c-boron monoarsenide, Al interstitial defect, net charge +1 e / HSE06 hybrid DFT (remark: rough, as its electronic state depends on the k-points; the force constants are rough) / Al–B stretching force constant for the 4 nearest B neighbors 6.9 eV/Å² / Al–As stretching force constant for the 6 nearest As neighbors 5.8 eV/Å²